DFT results

[r2SCAN+U] Co₂FeGeO₆ (R3): rms displacement at 298 K (Co, c) = 0.063 Å, rms displacement at 298 K (Co, perpendicular to c) = 0.056 Å, rms displacement at 298 K (Fe, c) = 0.061 Å, rms displacement at 298 K (Fe, perpendicular to c) = 0.060 Å, rms displacement at 298 K (Ge, c) = 0.057 Å, rms displacement at 298 K (Ge, perpendicular to c) = 0.052 Å